Calculated properties

compound & space group & case & method & remark & result \\
\hline
Ta$_2$N$_3$ & P$\bar{4}$m2 & (100) surface plane & r2SCAN meta-GGA & - & electron work function 3.51 eV \\
Mo$_2$SbS$_2$ & P2$_1$/m & (10$\bar{1}$) surface plane & r2SCAN meta-GGA & on (10−1), nearest to Mo and Sb & dissociative chemisorption energy of CH$_4$ with fragments on neighbouring sites at the r²SCAN level 1.46 eV \\
SrYPd6B & F-43m & - & r2SCAN meta-GGA & - & bulk modulus 130 GPa \\
PbBi$_2$V$_2$MoO$_{12}$ & P$\bar{4}$ & (111) surface plane & r2SCAN meta-GGA & - & E$_{surf}$ 0.31 J m-2 \\